{"formula": "Zn₀.₃₁₂₅Mg₀.₆₈₇₅S₀.₀₆₂₅Te₀.₉₃₇₅/CdTe interface grown on CdTe(001)", "xc": "HSE06+SOC", "electron barrier from the first layer into the second [eV]": -0.655, "hole barrier from the first layer into the second [eV]": -0.342, "calculated first layer's gap [eV]": 2.264, "calculated second layer's gap [eV]": 1.266}
{"formula": "In₀.₁₂₅Al₀.₆₂₅Ga₀.₂₅N/Ga₀.₆₂₅Al₀.₃₇₅N interface grown on GaN(0001)", "xc": "HSE06+SOC", "electron barrier from the first layer into the second [eV]": 0.081, "calculated first layer's gap [eV]": 3.817, "calculated second layer's gap [eV]": 3.881}